At the r2SCAN with HSE06 band edges level, the C_N defect in orthorhombic Mg2PN3 (space group Cmc2_1) (site 4a at 0 0.39 0.12, in the growth that favours it most) shows an energy of defect formation with the Fermi level at the gap centre of 1.30 eV.
At the HSE06 level, the O_Sb defect in hexagonal antiperovskite Ba3SbN shows a (+/0) thermodynamic transition level above the valence band edge of 0.74 eV, a donor ionization energy (+/0) of 0.69 eV, an acceptor ionization energy (0/−) of 1.34 eV and a (0/−) thermodynamic transition level below the conduction band edge of 0.09 eV.